DFT results

r²SCAN+rVV10 run on C14H10CoN8O2 [C2/m] finished: mean Co Bader volume = 8.8 Å³, mean C Bader volume = 10.6 Å³, mean O Bader volume = 15.3 Å³, mean N Bader volume = 16.2 Å³, mean H Bader volume = 5.9 Å³